DFT results

Compound & Symmetry & Functional & Result \\
\hline
BeGa2GeN4 & I-4 & DFT (r2SCAN) & ρ 5.61 g/cc; energy relative to the most stable decomposition products 19 meV atom⁻¹; E$_{coh}$ per atom 4.75 eV/atom \\
orthorhombic thorium scandium germanide ThScGe$_{2}$ & #59 & DFT (r2SCAN) & ρ 7.73 g/cc; energy relative to the most stable decomposition products 146 meV atom⁻¹; E$_{coh}$ per atom 5.19 eV/atom; Fermi-level density of states 0.62 per eV per atom \\